At the scalar-relativistic Hartree-Fock level, an isolated neutral Rb–Y atom pair (lowest electronic state found, head-on collision, by centre-of-mass energy) (remark: not checked against measurements) shows a distance of closest approach r0 at E = 1 eV of 2.827 angstrom, a distance of closest approach r0 at E = 3 eV of 2.387 angstrom, a distance of closest approach r0 at E = 10 eV of 1.942 angstrom, a distance of closest approach r0 at E = 30 eV of 1.571 angstrom, a distance of closest approach r0 at E = 100 eV of 1.206 angstrom and a distance of closest approach r0 at E = 300 eV of 0.907 angstrom.